Simulation summary

[transition-state theory on rev-vdW-DF2//r2SCAN+rVV10] SiO2(101) surface in the α-cristobalite phase with a silanol number of 4.9 OH/nm² (single silanols), etch step (*O)3SiF + H2O(g) + H2O(g) → (*O)2SiF(OH) + *OH + H2O(g) (H2O breaking the Si-O back bond, with a second H2O as the proton's relay), computational cell spanning 1.63 nm² in the surface plane (remark: r2SCAN+rVV10 missed its lab check on barriers; the products lie above the transition state): log10 of the rate constant of crossing the barrier in s⁻¹ (from the adsorbed state, 25 °C) = -10.4, log10 of the rate constant of crossing the barrier in s⁻¹ (from the adsorbed state, 250 °C) = -1.4, log10 of the rate constant of crossing the barrier in s⁻¹ (from the adsorbed state, 600 °C) = 3.4
[rev-vdW-DF2] chlorine transfer from adsorbed SiCl2 to the Si-terminated TiSi(210) surface (b < c < a setting) to form adsorbed SiCl: Cl-Si distance in the transition state (breaking bond) = 2.88 Å, magnitude of the transition state's imaginary frequency (rigid slab) = 88 cm-1, net Bader charge on the adsorbate in the transition state = -0.83 e, zero-point correction to the forward barrier = -0.02 eV